DFT results

- MoO3 [P1], neutral Mo vacancy (site 3 of 4), 32-atom cell: AM05 total magnetization of the cell 4 μ_B, largest atomic spin magnetic moment 1.296 μ_B
- CdHg2S3 [I-4m2], neutral Cd-site vacancy, periodic cell with 30 atoms: r²SCAN+D4 (remark: doubtful: the moment doesn't fit the electron count, so bands are partly filled on this k-mesh) total magnetization of the cell 0.790 μ_B, largest atomic spin magnetic moment 0.061 μ_B
- γ-GaSe, substitutional Zr impurity at the Ga site (site 1 of 2), substituted fraction x = 1/14: MGGAC total magnetization of the cell 0.996 μ_B, largest atomic spin magnetic moment 0.543 μ_B
- AgAlS2 [P3m1], substitutional Nb impurity at the Ag site, substituted fraction x = 1/9: PBEsol (remark: doubtful: the moment doesn't fit the electron count, so bands are partly filled on this k-mesh) total magnetization of the cell 3.482 μ_B, largest atomic spin magnetic moment 1.481 μ_B
- Rb2AsOF5 [I4mm], neutral Rb-site vacancy, periodic cell with 36 atoms: vdW-DF2 total magnetization of the cell 1 μ_B, largest atomic spin magnetic moment 0.229 μ_B
- Mg2AgInTe4 [I-42m], substitutional Pb impurity at the In site, substituted fraction x = 1/5: LDA (remark: doubtful: the moment doesn't fit the electron count, so bands are partly filled on this k-mesh) total magnetization of the cell 0.560 μ_B, largest atomic spin magnetic moment 0.045 μ_B
- Na2MnGeO4 [Pc], neutral Ge-site vacancy, periodic cell with 32 atoms: PBEsol total magnetization of the cell 16 μ_B, largest atomic spin magnetic moment 2.993 μ_B
- MnPd2O6 [P-31m], neutral O-site vacancy, periodic cell with 27 atoms: r2SCAN total magnetization of the cell 9 μ_B, largest atomic spin magnetic moment 2.913 μ_B
- In2Al4N5As [P3m1], neutral In-site vacancy (site 1 of 2), periodic cell with 48 atoms: revM06 (remark: doubtful) total magnetization of the cell 0.500 μ_B, largest atomic spin magnetic moment 0.347 μ_B
- Mg3VO4 [Pm-3m], substitutional Mo impurity at the vanadium site, substituted fraction x = 1/4: r2SCAN total magnetization of the cell 0.959 μ_B, largest atomic spin magnetic moment 2.564 μ_B
- LiFeTi2O6 [R3], substitutional Cd impurity at the Li site, substituted fraction x = 1/4: r2SCAN (remark: not the ground state) total magnetization of the cell 19 μ_B, largest atomic spin magnetic moment 3.994 μ_B
- Rh2O3(II)-type Al2O3, substitutional P impurity at the O site (site 1 of 2), substituted fraction x = 1/24: r²SCAN+D3(BJ) total magnetization of the cell 1 μ_B, largest atomic spin magnetic moment 0.371 μ_B
- Hf2ZrS4Se2, neutral Se vacancy (next to 1 Hf and 2 Zr) in a sheet, 27-atom cell: r2SCAN (remark: doubtful: the moment doesn't fit the electron count, so bands are partly filled on this k-mesh) total magnetization of the cell 1.508 μ_B, largest atomic spin magnetic moment 0.334 μ_B
- D03 Fe3Ge, substitutional In impurity at the Fe site (next to 4 Fe and 4 Ge), In doping level: 4.17%: optPBE-vdW (remark: doubtful: the k-mesh, or the interpolation on it, may be too coarse) total magnetization of the cell 40.02 μ_B
- Sn3SeTe2 [P-3m1], substitutional Cl impurity at the Se site, substituted fraction x = 1/4: HSE06 (remark: doubtful) total magnetization of the cell 0.000 μ_B, largest atomic spin magnetic moment 0.000 μ_B
- CrHfCN [Cm], Fe substituting for Cr, 1 in 8: r2SCAN (remark: doubtful) total magnetization of the cell 2 μ_B, largest atomic spin magnetic moment 2.396 μ_B